| Crystal | Symmetry | Case | Functional | Remark | Result |
|---|---|---|---|---|---|
| sodium tin trichloride (NaSnCl3) | Pm, monoclinic | - | DFT (r2SCAN) | - | directional harmonic mean hole mass ⟨1/m_h*⟩⁻¹ 1.943 m₀ |
| pyrite-type platinum pernitride | - | -1% biaxial strain in the (111) plane | r2SCAN+rVV10 | - | directional harmonic mean hole mass ⟨1/m_h*⟩⁻¹ 0.272 m₀; E_strain 3.322 meV atom⁻¹; average in-plane stress (σ_xx + σ_yy)/2 (tensile > 0) -5.622 GPa |
| RbCdCl2Br | P4/mmm, tetragonal | +2% uniaxial strain along [001] | DFT (LDA) | - | directional harmonic mean hole mass ⟨1/m_h*⟩⁻¹ 0.565 m₀ |
| C24H15NF6O8S8 | P-1, triclinic | - | DFT (LDA) | doubtful: the gap is so narrow that the bands may be inverted | directional harmonic mean hole mass ⟨1/m_h*⟩⁻¹ 1.629 m₀ |
| ordered AlSe0.25S0.75 | P1, triclinic | on the lattice of Ga4SeS3 | rev-vdW-DF2 | - | directional harmonic mean hole mass ⟨1/m_h*⟩⁻¹ 0.490 m₀ |
| tetragonal calcium titanate | - | +1.5% uniaxial strain along [110] | DFT (r2SCAN) | doubtful | directional harmonic mean hole mass ⟨1/m_h*⟩⁻¹ 1.962 m₀ |
| C20H8S2 | P2_1/c, monoclinic | at 1.5 GPa | SCAN+rVV10 | doubtful | directional harmonic mean hole mass ⟨1/m_h*⟩⁻¹ 3.244 m₀ |
| Cd4Mg3S6Se | R3m, rhombohedral | - | DFT (PBEsol) | - | directional harmonic mean hole mass ⟨1/m_h*⟩⁻¹ 0.480 m₀ |